First-principles data

HSE06@PBE predicts that α-cristobalite SiO₂ (001) in P4₁2₁2 (5.3 Å slab) has an electron affinity of 4.3 eV. When SiO2 (phase not stated) is measured, the electron affinity is 0.9 eV.
vdW-DF-cx gives PtNi (112̄0) in P6̄m2 (5.4 Å slab) a net moment of 0.6 μB/atom.
LDA predicts that CdCaY₄Se₈ in F4̄3m has a calculated band gap of 1.1 eV.
MACE-MPA-0 (machine-learned potential) gives a Cd dopant on a Zn site (site 1 of 2) in 4H-ZnS (substitution level 1/16) a substitution energy of 0.5 eV.
PBE+D3(BJ) predicts that a P dopant on an O site (next to 1 Cd and 3 Zn) in ordered Cd₀.₅Zn₀.₅O in R3m (P doping level: 25%) (remark: doubtful) has a net spin moment of the cell of 0.182 μB and a largest spin moment on one atom of 0.145 μB.
PBEsol gives Ti₅Ge₃ in P6₃/mcm a density of states within about 0.4 eV of the Fermi level of 0.730 states/eV per atom.
PBEsol gives the (010) surface of ZnGeN2 in P21/c (6.4 Å film) a mean distance to the nearest neighbour of 1.852 Å, a distance between the film's outermost nuclei of 4.906 Å and a shortest distance between two atoms of 1.764 Å.
PBE+D3(BJ) predicts that a 2D sheet of LiOH in P4/nmm (N = 5 layers) has a cleavage energy of 0.5 J/m2.